Simulation summary

Compound  Space group  Method  Result  expt.
tetragonal MoPa2Si2  #127  r²SCAN  plasma frequency ω_p 2.96 eV; √⟨v_F²⟩ 2.67 ×10⁵ m/s; λ × ρ_0 16.4 ×10⁻¹⁶ Ω m²; plasma frequency along the direction where it is lowest 2.91 eV; highest plasma frequency ω_p in any direction 3.06 eV; ρλ product along the best axis 14.2 ×10⁻¹⁶ Ω m²  -
monoclinic Mo6MgTe6  #12  r²SCAN+rVV10  mean atoms-in-molecules (AIM) basin volume for Mg 6.8 Å^3; mean atoms-in-molecules (AIM) basin volume for Mo 15.3 Å^3; mean atoms-in-molecules (AIM) basin volume for Te 38.3 Å^3  -
rhombohedral CoGeF6  #148  HSE06  calculated lowest direct bandgap 5.23 eV  -
orthorhombic In4RuNiSr2  #38  r²SCAN  worst-axis resistivity scaling figure of merit ρ_0 × λ 35.0 ×10⁻¹⁶ Ω m²  -
CuNiP2O7  C2  r²SCAN+U  mean atoms-in-molecules (AIM) basin volume for Cu 10.0 Å^3; mean atoms-in-molecules (AIM) basin volume for Ni 9.1 Å^3; mean atoms-in-molecules (AIM) basin volume for P 2.7 Å^3; mean atoms-in-molecules (AIM) basin volume for O 13.2 Å^3  -
tetragonal PuNa4O5  #87  r²SCAN+U  mean atoms-in-molecules (AIM) basin volume for Na 8.1 Å^3; mean atoms-in-molecules (AIM) basin volume for Pu 14.2 Å^3; mean atoms-in-molecules (AIM) basin volume for O 16.4 Å^3  -
monoclinic Tl2Cu(SO4)2·6H2O  #14  r²SCAN shifted to the HSE06 gap  n(589 nm) at 46° from c 1.59; index of refraction for b-polarized light (589 nm) 1.59; index of refraction at 30° to the a-axis for a wavelength of 589 nm 1.60  refractive index 1.619 (at 589 nm, greatest principal value)
C8H8BrNOTe  C2/c  r²SCAN+rVV10  number of electrons in occupied 4p states per Br atom 5.4; occupied Br 4p band center relative to the valence band maximum -1.61 eV  -
orthorhombic GaZn2AuBa  #44  r²SCAN  reflectance dip wavelength 550 nm; reflectivity at the bottom of the spectral dip 60 %  -
monoclinic SnWP2O8  #12  r²SCAN+U  unsigned on-site spin magnetic moment (W, w/ SOC) 0.90 Bohr magnetons  -
orthorhombic InKFr2As2  #72  r²SCAN+rVV10  occupied As 4s band center relative to the valence band maximum -9.40 eV; number of electrons in occupied 4p states per As atom 4.3; occupied As 4p band center relative to the valence band maximum -1.09 eV  -
orthorhombic FeTa3N  #63  r²SCAN  net magnetization 0.00 μ_B/atom  -